According to hybrid DFT (HSE06), wurtzite AlN with La on 16.7% of the cation sites, with the dopants filling whole columns along c (stress-free, Al40La8N48 cell) has a longitudinal sound speed along c at open circuit of 9.41 km/s.
At the HSE06 (partly with r2SCAN force constants) + T-matrix and Boltzmann transport level, a N atom occupying an O lattice site (N$_{O}$) in α-Al$_{2}$O$_{3}$ (q = +5, N relaxed off-site to a vacancy–interstitial-like geometry, no electron–phonon scattering, defect density 1e20 cm⁻³) (remark: the same calculation in r2SCAN missed its lab check on dopants that give free carriers; the defect's scattering is probably a little low) shows a lattice thermal conductivity at 300 K (perpendicular to c) of 24.0 W/(m K) and a lattice thermal conductivity at 300 K (along c) of 24.7 W/(m K).
At the transition-state theory on HSE06-D3(BJ)//r2SCAN+rVV10 level, the reaction O-H* + HfCp2Cl2 → O-Hf(C5H5)Cl2* + CpH (HfCp2Cl2 = dichlorobis(cyclopentadienyl)hafnium) on a-SiO$_{2}$ with a surface OH coverage of 4.1 per nm² (supercell area 1.45 nm², p$_{gas}$ = 10 Pa) (remark: r2SCAN+rVV10 missed its lab check on sticking probabilities; a higher saddle may lie on the way; includes a surface proton's move; one patch of a glass that a learned potential made; the adsorbed and transition states count from slightly different forms of the surface; the slab has a lower form; with estimated vibrations) shows a log10 of the net rate per site in s⁻¹, ignoring competing reactions (150 °C) of -6.5, a log10 of the net rate per site in s⁻¹, ignoring competing reactions (250 °C) of -3.9, a log10 of the net rate per site in s⁻¹, ignoring competing reactions (350 °C) of -3.8 and a log10 of the net rate per site in s⁻¹, ignoring competing reactions (450 °C) of -3.7.
According to HSE06+rVV10 on r2SCAN+rVV10 geometries, lone tin adatom on suspended monolayer 1H-MoS$_{2}$ with one Mo vacancy and its entire first S coordination shell of six atoms also vacant (as-landed position, N$_{sheet}$ = 74 with PBC) has a highest filled level relative to the vacuum (on the atom's side) of -6.21 eV and a lowest empty level relative to the vacuum (on the atom's side) of -5.23 eV.
At the hybrid DFT (HSE06) level, interstitial H near the interface of nitrided SiO2 on 4H-SiC(11-20) (6.8 Å into the 4H-SiC from interface 2, bonded to 1 C at charge +1, bonded to 4 Si at charge -1) (remark: one site in one model; this method missed its lab check) shows an isotropic H-1 hyperfine coupling of the atom with the most spin (charge state 0) of 1062.7 MHz.
At the ωB97X-D3(BJ) level, gaseous Hf(CF3)(OMe)3⁻ (doublet, anion of: trimethoxo(trifluoromethyl)hafnium) (remark: the ion is at best metastable) shows a Hirshfeld charge on the Hf atom of 0.51 e, a Hirshfeld charge on the trifluoromethyl ligand of -0.48 e, a Hirshfeld charge on each methoxo ligand of -0.34 e, a Hirshfeld spin population on the Hf atom of 0.84, a Hirshfeld spin population on the trifluoromethyl ligand of 0.06 and a Hirshfeld spin population on each methoxo ligand of 0.03.
According to HSE06-D3(BJ)//r2SCAN+rVV10, the reaction ZrH3* + F* → Zr vacancy + ZrH3F(g) at a top Zr atom (originally bonded to 6 F) on β-ZrF4(100) (1.54 nm² cell) (remark: not checked against measurements) has a desorption energy of the etch product of 3.60 eV.
At the PBE0-D3(BJ)//ωB97X-D3(BJ) level, the gas-phase dissociative ionization e⁻ + Nb(O)Me → NbMe + O⁺ + 2 e⁻ (remark: not checked against measurements) shows a thermochemical threshold energy at 0 K of 21.18 eV.
At the r2SCAN on HSE06 geometries level, a N vacancy (V$_{N}$) in beta-Si$_{3}$N$_{4}$ (charge +2, spin 1/2, on the N site with 3 Si at a mean 1.73 Å, about Cs symmetry, nucleus: N with 3 Si at 1.68 to 1.76 Å, 3.79 Å from the atom with the most spin, mean of 2 alike) (remark: this charge is never the stable one) shows a quadrupole coupling eQVzz/h of ¹⁴N of -2.11 MHz and a net spin on the atom (in its Voronoi cell) of 0.021 electrons.
At the ωB97M-V//ωB97X-D3(BJ) level, the ligand redistribution Al(CH$_{3}$)$_{2}$Cl(g) + AlI$_{3}$(g) → Al(CH$_{3}$)ClI(g) + Al(CH$_{3}$)I$_{2}$(g) (remark: not checked against measurements) shows a reaction enthalpy at 298 K of -12.9 kJ/mol, a Gibbs energy of reaction at 100 °C and 1 bar of -24.5 kJ/mol, a Gibbs energy of reaction at 200 °C and 1 bar of -27.8 kJ/mol, a Gibbs energy of reaction at 300 °C and 1 bar of -31.1 kJ/mol and a Gibbs energy of reaction at 400 °C and 1 bar of -34.5 kJ/mol.
At the DFT (LDA) level, tetragonal (P42/nmc) ZrO2 with La on 12.5% of the cation sites and compensating vacancies on 3.12% of the O sites (clamped to the polar phase's (001) plane at 0% biaxial strain, in its own lowest orientation, one quasi-random Zr28La4O62 cell) (remark: not checked against measurements; the tetragonal cell is distorted, and is tetragonal only on average) shows a calculated band gap (counting any defect levels) of 3.83 eV.
At the rev-vdW-DF2 level, TiHCl$_{3}$/γ-TiAl(110) (Al-terminated) shows a net Bader charge on the adsorbate of -1.74 e, a work function change on adsorption (one adsorbate per 1.37 nm²) of 0.39 eV and a highest harmonic wavenumber of the adsorbate of 1333 cm-1.
According to scalar-relativistic LDA, the Ar–La pair (neutral atoms, isolated) (state: lowest found, energy reference: free atoms) (remark: not checked against measurements) has an interaction energy (3.25 Å apart) of -0.059 eV and an interaction energy (3.5 Å apart) of -0.054 eV.
At the DFT (LDA) level, polar orthorhombic (Pca21) HfO2 with Ca on 6.25% of the cation sites and compensating vacancies on 3.12% of the O sites ((111) film at +2% biaxial strain, one quasi-random Hf30Ca2O62 cell, single domain, axis 1 the long one and 3 along the polarization as counted from fluorite) (remark: not checked against measurements) shows an elastic constant C11 of 307 GPa, an elastic constant C22 of 375 GPa, an elastic constant C33 of 382 GPa, an elastic constant C23 of 126 GPa, an elastic constant C13 of 104 GPa and an elastic constant C12 of 134 GPa.
According to r2SCAN+rVV10, one Ta atom on a free-standing octahedral (1T) HfS$_{2}$ monolayer missing one S atom from the upper face and a nearest S atom from the lower face (at the site where it adsorbs) (remark: the spin state depends on the k-mesh) has a Hirshfeld moment of Ta of 0.06 μB and a net spin moment of 1 μB.
According to r2SCAN+rVV10, HBr adsorption on clean P4_2/mnm SnO$_{2}$(110) (coverage 0.78 per nm², reacted: split into Br (on Sn) and H (on O), 1 Br-H bond opened) has a shortest bond from adsorbate Br to surface Sn of 2.55 Å, a shortest bond from adsorbate H to surface O of 0.98 Å and a shortest hydrogen bond (O-H···Br, from the surface's H to the acceptor) of 2.47 Å.
According to RPBE, off-center Ir on the Sc site in Al$_{3}$Sc [Pm$\bar{3}$m, #221] (remark: not checked against measurements) has a formation energy relative to that of Ir's most stable site (extreme Al-rich limit, where a native defect costs no energy) of 0.13 eV, a formation energy relative to that of Ir's most stable site (extreme Sc-rich limit, where a native defect costs no energy) of 3.10 eV and a formation energy relative to that of Ir's most stable site (chemical potentials midway between their two extremes) of 1.61 eV.
At the HISS level, O interstitial in amorphous In$_{2}$O$_{3}$ (where, in charge state 0, a peroxide bond joins an O with 2.15 and 2.40 Å bonds to In and an O with 2.20, 2.23 and 2.26 Å bonds to In) (remark: a learned potential made the glass; not checked against measurements, and a related check on crystals missed; a single hole may be bound too weakly; one site in one model) shows a transition level below conduction band (0/-1) of 0.07 eV, a transition level below conduction band (-1/-2) of 1.37 eV, a transition level above valence band (0/-1) of 2.79 eV and a transition level above valence band (-1/-2) of 1.48 eV.
At the r2SCAN+rVV10//rev-vdW-DF2 level, SiH$_{2}$Br$_{2}$(ads) on TiSi$_{2}$(021) (C49 structure, Si termination, a < c < b) (remark: the same calculation in rev-vdW-DF2 missed its lab check on binding energies; some starts fell apart, so it may be short-lived) shows a harmonic free energy of adsorption at 10 Pa (200 °C) of 0.85 eV, a harmonic free energy of adsorption at 10 Pa (300 °C) of 1.09 eV and a harmonic free energy of adsorption at 10 Pa (400 °C) of 1.33 eV.
According to r2SCAN-D4/SMD//B3LYP-D4, F⁻-mediated splitting of Si(OH)$_{3}$-NHBH$_{2}$ (SiBN model cluster) at its Si–N bond under aqueous conditions (plus 3 explicit H2O, etchant conc. 1 M, proceeding associatively) (remark: this method missed its lab check; ωB97M-V's Si-N barriers are far below those from measured etch rates) has a Gibbs energy barrier at 25 °C (largest rise from the reactants or any minimum reached first) of 84.0 kJ/mol and a log10 of the Eyring rate per bond in s⁻¹ (25 °C, 1 mol/L of etchant) of -1.9.
According to ωB97X-D3(BJ), gaseous TiCl2(NMe2)2⁺ (doublet, cation of: dichlorobis(dimethylamido)titanium) has a Ti-Cl distance (center to ligand) of 2.166 Å, a shortest Ti-N distance (center to ligand) of 1.850 Å, a longest Ti-N distance (center to ligand) of 1.996 Å, a Cl-Ti-Cl angle of 117 degrees, a smallest Cl-Ti-N angle of 108 degrees and a largest Cl-Ti-N angle of 113 degrees.
According to LC-ωPBE-D3(BJ)/SMD//B3LYP-D4, the aqueous oxidation of the Si-Si bond of SiH-Si across the dimer of a nine-atom cage cut from Si(100) and capped with H (a cluster model of silicon) by H2O2 (3 further explicit waters, etchant at 1 mol/L, multistep oxidation) (remark: this method missed its lab check; the change with temperature is unreliable) has a log10 of the Eyring rate per bond in s⁻¹ (80 °C, 1 mol/L of etchant) of -9.1.
According to CCSD(T)//PBE0-D3(BJ), the gas-phase reaction Li(NH2) → Li + NH2 (remark: not checked against measurements) has a bond dissociation enthalpy at 298 K of 304.1 kJ/mol.
At the LAK on r2SCAN geometries level, an O atom (bonded to 2 In and 1 Ga; 1.64 Å from the defect) at an O vacancy (charge +2; the missing O was bonded to 1 In and 2 Ga; nearest metals Ga at 1.7 Å, Ga at 1.9 Å, In at 2.2 Å, In at 3.2 Å and Ga at 3.5 Å) in amorphous InGaO_x (In/Ga = 1/2) (remark: such values missed their lab check; a learned potential made the glass) shows a quadrupole coupling C_Q of ¹⁷O of 4.66 MHz.